With r2SCAN, we obtain for orthorhombic Ti₃Mo (Immm, orthorhombic) an atomic volume of 16.6 Å3/atom.